{"formula": "alpha-aluminum oxide", "case": "Pt-on-Al substitution", "xc": "DD-RSH-CAM", "r_min(Pt–O), charge state q = +3 [Å]": 1.91, "Pt displacement from the ideal lattice site, charge state +3 [Å]": 0.13, "r_min(Pt–O), charge state q = +2 [Å]": 1.89, "Pt displacement from the ideal lattice site, charge state +2 [Å]": 0.10, "r_min(Pt–O), charge state q = +1 [Å]": 1.97, "Pt displacement from the ideal lattice site, charge state +1 [Å]": 0.09}
{"formula": "amorphous TiO2 with 4.1 OH/nm²", "case": "reaction O-H* + Ru(PhEt)(Et-chd) → O-Ru(Et-chd)(PhEt·H)* (Ru(PhEt)(Et-chd) = (1-ethyl-1,4-cyclohexadiene)(ethylbenzene)ruthenium), A = 1.46 nm² per cell", "xc": "rev-vdW-DF2//r2SCAN+rVV10", "remark": "r2SCAN+rVV10 missed its lab check on barriers; a higher saddle may lie on the way; a lower path may exist; one patch of a glass that a learned potential made; the saddle covers only part of the step", "ETS − E(separated reactants) [eV]": -0.01}
{"formula": "12.5 cat.% Y-doped monoclinic (P21/c) ZrO2 with charge-compensating vacancies on 3.12% of the oxygen sites and the dopants filling consecutive cation planes perpendicular to the c axis of the polar phase", "case": "σ = 0, Zr28Y4O62 supercell", "xc": "r2SCAN meta-GGA", "minimum pseudocubic lattice parameter [Å]": 5.197, "middle pseudocubic lattice parameter [Å]": 5.245, "longest pseudocubic lattice constant [Å]": 5.359}
{"formula": "non-crystalline In–Ga–Zn oxide with [In]:[Ga]:[Zn] = 2:1:2", "case": "Zn atom (bonded to 5 O at 1.91 to 2.35 Å), melt-quench model no. 2, without defects", "xc": "r2SCAN meta-GGA", "remark": "such values missed their lab check; a learned potential made the glass", "C_Q(⁶⁷Zn) [MHz]": 16.3, "quadrupole asymmetry parameter η": 0.36}